Simulation summary

We ran r²SCAN+rVV10 on TiO2:Hf (rutile, 5 Hf_Ti in 8 f.u.) (one quasi-random cell, stress-free, space group Imm2) (remark: not checked against measurements) and found that its O contribution to the valence band maximum is 0.99, its proportion of the conduction band edge derived from titanium states is 0.82, its proportion of the conduction band edge derived from hafnium states is 0.09 and its proportion of the conduction band edge derived from oxygen states is 0.09.
We ran r²SCAN+rVV10 on SrTiO3 in its perovskite form (monoclinic Cc structure, (001) film constrained to the SrRuO3 lattice) (remark: not checked against measurements; its symmetry isn't settled) and found that its O contribution to the valence band maximum is 0.98 and its proportion of the conduction band edge derived from titanium states is 0.94.
We ran r²SCAN+rVV10 on a perovskite SrTiO3/LaAlO3 (111) superlattice (alternating 1 and 1 cation layers, stress-free, space group I-4) (remark: not checked against measurements; its symmetry isn't settled) and found that its O contribution to the valence band maximum is 0.97, its proportion of the conduction band edge derived from titanium states is 0.84, its proportion of the conduction band edge derived from oxygen states is 0.08 and its proportion of the conduction band edge derived from lanthanum states is 0.07.
We ran r²SCAN+rVV10 on Sr5Ti4O13 in the Ruddlesden-Popper structure ((001) film at +3% biaxial strain, space group Cmc21) (remark: not checked against measurements) and found that its O contribution to the valence band maximum is 0.98, its proportion of the conduction band edge derived from titanium states is 0.88 and its proportion of the conduction band edge derived from oxygen states is 0.09.
We ran r²SCAN+rVV10 on anatase TiO2:Y,Cl (1 Y replacing Ti, 1 Cl replacing O, 8-formula-unit cell) (lowest-energy configuration found, relaxed to zero stress, space group Cm) (remark: not checked against measurements; functionals give different space groups) and found that its O contribution to the valence band maximum is 0.93 and its proportion of the conduction band edge derived from titanium states is 0.96.
When an anatase cell of 8 TiO2 units in which indium replaces 2 of the titanium atoms and 1 oxygen atom is missing (most stable of the configurations tested, unstressed, P1 space group) is calculated with r²SCAN+rVV10 (remark: not checked against measurements; the anatase cell is probably only metastable; the anatase cell is partly reconstructed), the O contribution to the valence band maximum is 0.93 and the proportion of the conduction band edge derived from titanium states is 0.95.
When a TiO2/ZrO2 superlattice (rutile phase, (100) stacking) (P2 phase, 5/1 stacking of cation planes, no applied stress) is calculated with r²SCAN+rVV10 (remark: not checked against measurements; the rutile cell can't hold a distortion that may lower it), the O contribution to the valence band maximum is 0.98 and the proportion of the conduction band edge derived from titanium states is 0.94.
We ran r²SCAN+rVV10 on rutile TiO2 ((101) film clamped to the lattice of WO2, space group P1) (remark: not checked against measurements) and found that its O contribution to the valence band maximum is 0.94, its Ti contribution to the valence band maximum is 0.06, its proportion of the conduction band edge derived from titanium states is 0.95 and its proportion of the conduction band edge derived from oxygen states is 0.05.